cubic Al2Pt [Fm-3m, #225], iridium replacing aluminum (IrAl) by r2SCAN → Bader charge of Ir -0.66 e, magnetic moment of Ir 0 μB, relaxation volume -0.8 Å³, shortest Ir-Pt distance 2.60 Å, shortest Ir-Al distance 2.90 Å
hafnon (HfO4Si), fluorine–titanium complex (FO–TiHf), in its lowest form at each charge by HSE06 (remark: the supercell may bias an open shell's anisotropy; not checked against measurements) → change in formation energy at a hydrostatic volume change of -1.5% (charge 0) -21 meV, change in formation energy at a hydrostatic volume change of +1.5% (charge 0) 9 meV, change in formation energy at -2% biaxial strain in the (001) plane (charge 0) -94 meV, change in formation energy at +2% biaxial strain in the (001) plane (charge 0) 8 meV, change in formation energy at -1% strain under uniaxial stress along [100] in the most favourable orientation (charge 0) -56 meV, change in formation energy at +1% strain under uniaxial stress along [100] in the most favourable orientation (charge 0) -32 meV